Calculated properties

Task: estimate the LAK on r2SCAN geometries result for an O atom (bonded to 3 In and 1 Ga; 3.21 Å from the defect) at an O vacancy (charge +2; the missing O was bonded to 2 In and 1 Ga; nearest metals Ga at 2.1 Å, In at 2.4 Å, In at 2.4 Å, Zn at 2.9 Å and In at 3.5 Å) in amorphous indium gallium zinc oxide with an atomic ratio of In:Ga:Zn = 10:1:1 (remark: such values missed their lab check; a learned potential made the glass).
Answer: ¹⁷O NMR quadrupolar coupling parameter C_Q -3.85 MHz

Q: What does r2SCAN give for brittle cleavage along a (0001) sheet of Te solutes occupying Ru lattice sites in Ru (#194) (3.95 Te per nm² or 1 per 4 primitive cells of the plane, neutral cell, cut between atomic planes 2.13 Å apart) (remark: this method missed its lab check)?
A: The relaxed ΔW_sep per Te atom (bulk-to-surface E_seg, negative if embrittling) is -2.98 eV and the change in relaxed work of separation ΔW_sep/W_sep,0 relative to the pure crystal is -32.9 %.